DFT results

ordered Cs₀.₅K₀.₅TlI₂ in P2/m | HSE06 | calculated Eg^dir 3.67 eV | calculated SOC-corrected band gap 3.27 eV | calculated spin-orbit-corrected direct band-gap energy 3.30 eV
Ni₅Li₄O₁₀ in P-1 | r2SCAN+U shifted to the HSE06 gap | static refractive index n(0) 2.50 | electronic dielectric constant 6.27 | refractive index at 589 nm 2.82 | long-wavelength birefringence 0.375 | double refraction for 589 nm light 0.458 | photon energy at which the direct absorption coefficient reaches 1 μm⁻¹ 2.23 eV